| Crystal | System | Functional | Remark | S–T gap E_triplet − E_singlet (without ZPVE) [eV] |
|---|---|---|---|---|
| gaseous Rh(C2H4)⁻ | singlet, anion of: (ethylene)rhodium | ωB97M-V//ωB97X-D3(BJ) | spin-contaminated | 0.23 |